Simulation summary

* BaPdIn (No. 198), (001) surface plane, 10.7 Å film: TM (remark: doubtful: it includes the strain energy of another functional's geometry) surface energy per unit area 0.78 J m⁻²
* CdZn4S4Se (I-4m2): r²SCAN+D4 calculated VBM–CBM gap 2.13 eV
* Pd4P (No. 88), (001) surface plane, 11.1 Å film: PBEsol surface energy per unit area 1.77 J m⁻²
* Ba2OTe (No. 129), Te-site Sb (SbTe), 12.5% Sb: DD-RSH-CAM (remark: doubtful) calculated maximum bandgap in the neighbourhood of the Fermi energy 1.308 eV; vs experiment: undoped Ba2OTe (P4/nmm): optical gap 3.0 eV (approximate value)
* NiAu4Zn3 (No. 123), neutral vacancy on the Au sublattice (VAu) (next to 6 Au, 4 Ni and 4 Zn), 32-atom cell, from the pure elements: HSE06 (remark: doubtful: it includes the strain energy of another functional's geometry) defect formation energy 1.04 eV
* Cs2SbSnH (No. 2), Sb-site Ti (TiSb), 1 in 6: PBE0 calculated maximum bandgap in the neighbourhood of the Fermi energy 1.490 eV, calculated E_LUMO − E_HOMO 1.490 eV, net spin magnetic moment per cell 3 Bohr magnetons, largest local spin magnetic moment μ_spin 1.874 Bohr magnetons
* Sr2NiCu (P63/mmc), (10-10) surface, 3.6 Å film: r2SCAN mean NN distance 2.607 Å, film thickness (nucleus to nucleus) 3.160 Å, shortest interatomic distance 2.358 Å
* B1 uranium arsenide, (001) surface plane, 11.4 Å film: rVV10 E_vac − E_F 3.98 eV
* Ca2MnSbO6 (No. 12), neutral Mn on the Ca site (MnCa), 40-atom cell: HISS (remark: not the ground state) calculated maximum bandgap in the neighbourhood of the Fermi energy 3.439 eV, calculated E_LUMO − E_HOMO 3.439 eV, net spin magnetic moment per cell 21 Bohr magnetons, largest local spin magnetic moment μ_spin 4.448 Bohr magnetons
* NbV5CoRh (No. 25): r2SCAN DOS near E_F (about ±0.4 eV) 0.953 states/eV per atom, Voigt–Reuss–Hill shear modulus 106.6 GPa, Hill Young's modulus E_H 275.9 GPa, energy of mixing ΔE_mix (reference states: Nb6CoRh and V6CoRh, both in space group Pm-3) 36.48 meV/atom, Poisson's ratio from the Hill-averaged bulk and shear moduli 0.293, aggregate compressional wave velocity V_P 6.830 km/s
* titanium(IV) sulfide (TiS2) (No. 141), Ti-site In (InTi), 1 in 8: HSE06 calculated maximum bandgap in the neighbourhood of the Fermi energy 0.388 eV, calculated E_LUMO − E_HOMO 0.000 eV; vs experiment: undoped TiS2 (CdI2 type, P-3m1): band gap 0.3 eV (single crystal)
* MgTi2C (R-3m), N substituting for C, 1 in 7: HSE06 DOS near E_F (about ±0.4 eV) 0.400 states/eV per atom
* NaIrS2 (No. 164): r2SCAN calculated maximum bandgap in the neighbourhood of the Fermi energy 1.424 eV, calculated E_LUMO − E_HOMO 1.424 eV
* Ba2AuN2 (P-1): rev-vdW-DF2 DOS near E_F (about ±0.4 eV) 0.542 states/eV per atom
* RbMgCrF6 (P312), K substituting for Rb, 25% K: mBEEF net spin magnetic moment per cell 12 Bohr magnetons, largest local spin magnetic moment μ_spin 2.905 Bohr magnetons
* monoclinic tungsten diphosphide, W-site Ir (IrW), 1 in 12: r2SCAN substitution energy E_sub 0.73 eV